Computed values

solid In3(C2H6Sb)3(Me)6 (C2H6Sb has SMILES [CH3][Sb-][CH3]), molecular crystal, space group P21/c, 4 formula units per primitive cell by r2SCAN+rVV10//rev-vdW-DF2 (remark: the same calculation in rev-vdW-DF2 missed its lab check on differences between like compounds; melting and decomposition are ignored; a very soft mode may overstate the entropy and pressure) => log10 of the vapor pressure in Pa (25 °C) -5.0, log10 of the vapor pressure in Pa (50 °C) -2.8, log10 of the vapor pressure in Pa (100 °C) 0.7, log10 of the vapor pressure in Pa (150 °C) 3.3, sublimation temperature at a vapor pressure of 1 Torr 399 K